mBEEF predicts that the (110) face of AgPd₂Sb (space group Fm3̄m) (9.1 Å film) (remark: doubtful) has a density of states within about 0.2 eV of the Fermi level of 0.463 states/eV per atom.
HSE06 gives the (100) face of AlCsH₂ (space group Cmcm) (5.9 Å film) an ionization energy of 2.0 eV.
r2SCAN predicts that Al2VO5 (space group Cmcm) has a largest spin moment on one atom of 0.844 μB.
r2SCAN gives the (001) face of CSc₄Sn₂ (space group I4/mmm) (14.8 Å film) an ionization energy of 3.7 eV.
r²SCAN+SOC gives the (112̄0) face of As₂LaPt₂Sr (space group P3̄m1) (6.4 Å film) (remark: doubtful: it includes the strain energy of another functional's geometry) a surface energy of 1.2 J/m2.
HSE06 predicts that the (112̄0) face of ordered AlP₀.₅As₀.₅ (space group R3̄m) (3.6 Å film) has an ionization energy of 5.0 eV.
r²SCAN+D3(BJ)+SOC gives an isolated sheet of AcBrFI (space group R3m) (3 layers) a hole mass (harmonic mean over directions) of 0.669 m_e.
r2SCAN gives Ag(Cu) in CuF₆Y (space group R3̄) (1 in 4) (remark: doubtful) a substitution energy of 2.5 eV.
LDA gives the (100) surface of Pt4Pd3 (space group Immm) (5.5 Å film) (remark: doubtful: it includes the strain energy of another functional's geometry) a surface energy of 2.7 J/m2.
r2SCAN predicts that Ni(Ir)⁰ (8-fold site) in Al₄Ir₂NiRh (space group P4mm) (32-atom cell, from the pure elements) has a formation energy of 0.9 eV.
HSE06+D3 predicts that GeS₂Se₄Sn₂ (space group C2/m) has a volume of 24 Å³/atom.
r2SCAN predicts that Ge₂MoSi₂W (space group P4/mmm) has a density of states within about 0.2 eV of the Fermi level of 0.099 states/eV per atom.
vdW-DF gives ordered ZnSe₀.₆Te₀.₄ (space group R3m) a mean electron effective mass of 0.09 m_e.
r2SCAN gives Zn substituting for Tl in Tl2AlF5 (space group Cmcm) (1 in 8) a substitution energy of 1.9 eV.
r2SCAN predicts that Bᵢ⁰ in InSc₆Zn (space group P4/mmm) (32-atom cell, from the pure elements) (remark: doubtful: the cell, or its vacuum, may be too small for this result) has a formation energy of -0.4 eV.
MS-PBEl predicts that an isolated sheet of AuPS₂ (space group Pm) (1 layer) (remark: doubtful) has an ionization energy of 4.8 eV.
HSE06 predicts that Zr5RuCo4 (space group P4/mmm) has a net magnetic moment of 0.4 μB/atom.
HSE06 gives neutral antisite vanadium on the Ru sublattice in Ir₃Ru₃V₂ (space group P6̄m2) (24-atom cell) a density of states within about 0.4 eV of the Fermi level of 0.527 states/eV per atom.
PET-MAD-S 1.6 (machine-learned potential) gives Ba2Pt3Zn6 (space group P-62m) a lowest optical phonon at the zone centre (negative if imaginary) of 51.83 cm⁻¹.
PBEsol predicts that Ag₂InS₄Tl (space group I4̄) has a bulk modulus of 60 GPa.
r2SCAN predicts that MgAlInTe4 (space group Ama2) has a formation energy of -0.6 eV/atom.
MACE-MPA-0 (machine-learned potential) predicts that W(Ge) in As₂GeTe₄ (space group R3̄m) (1 in 4) (remark: doubtful: it includes the strain energy of another functional's geometry) has a substitution energy of 1.8 eV.
r2SCAN predicts that Br₅K₂Sb (space group C2) has a volume of 43 Å³/atom.
HISS gives a (010) film of Ti2Nb2In (about 11 Å thick (on the ordered crystal's own axes)) a work function of 4.1 eV.